Q: What does DFT-PBE give for monoclinic Ga6P3Sb2As (space group C2)?
A: The longitudinal speed of sound in a polycrystal is 4.888 km/s, the transverse speed of sound in a polycrystal is 2.890 km/s and the elastic Debye temperature is 329.9 K.